crystal & symmetry & functional & compression modulus [GPa] \\
\hline
ScHf$_2$Pt$_3$SnGeBi & Imm2 & r²SCAN & 137 \\